DFT results

| compound | space group | system | theory | strain energy Es [meV atom⁻¹] | mean in-plane stress σ∥ (positive = tensile) [GPa] |
|---|---|---|---|---|---|
| SnSi₃C₄ | P3m1 | -1.5% biaxial strain in the (0001) plane | LAK | 8.768 | -7.936 |